Task: estimate the rev-vdW-DF2 result for solid Cu(C10H11O2)2 (C10H11O2 has SMILES CC(C)c1cccc([O-])c(=O)c1) (molecular crystal, space group P21/c, 2 formula units per primitive cell).
Answer: average Cu-O bond distance 1.930 angstrom, shortest intermolecular H···H distance 2.02 angstrom, shortest intermolecular C···C distance 3.31 angstrom, closest intermolecular O···H contact 2.49 angstrom and closest intermolecular Cu···C contact 3.24 angstrom

Q: What does rev-vdW-DF2 give for solid Cu(thd)2 (molecular crystal, space group P21/c, 2 formula units per primitive cell)?
A: The average Cu-O bond distance is 1.920 angstrom, the closest intermolecular C···H contact is 2.76 angstrom, the shortest intermolecular H···H distance is 2.27 angstrom, the shortest intermolecular C···C distance is 3.56 angstrom and the closest intermolecular Cu···C contact is 3.59 angstrom.

Task: estimate the rev-vdW-DF2 result for Cu(C5H7O2)2(cr) (molecular crystal, space group P21/c, 2 formula units per primitive cell).
Answer: average Cu-O bond distance 1.938 angstrom, closest intermolecular C···H contact 2.70 angstrom, closest intermolecular O···H contact 2.47 angstrom, closest intermolecular O···C contact 3.17 angstrom and closest intermolecular Cu···C contact 3.07 angstrom

Q: What does rev-vdW-DF2 give for solid Cu(C7H10)(tfac) (C7H10 has SMILES C=C(C)C#CCC) (molecular crystal, space group P-1, 2 formula units per primitive cell)?
A: The average Cu-O bond distance is 1.939 angstrom, the average Cu-C bond distance is 1.941 angstrom, the closest intermolecular F···H contact is 2.37 angstrom, the closest intermolecular C···H contact is 2.80 angstrom, the closest intermolecular F···C contact is 3.11 angstrom and the closest intermolecular Cu···C contact is 3.38 angstrom.

Task: estimate the rev-vdW-DF2 result for solid Cu(C14H28N3OS)2 (C14H28N3OS has SMILES CC(C)N(C(=O)N=C([S-])N(C(C)C)C(C)C)C(C)C) (molecular crystal, space group P-1, 1 formula unit per primitive cell).
Answer: average Cu-O bond distance 1.932 angstrom, average Cu-S bond distance 2.290 angstrom, shortest intermolecular H···H distance 2.27 angstrom, closest intermolecular S···H contact 2.98 angstrom, closest intermolecular C···H contact 2.88 angstrom and closest intermolecular Cu···C contact 3.27 angstrom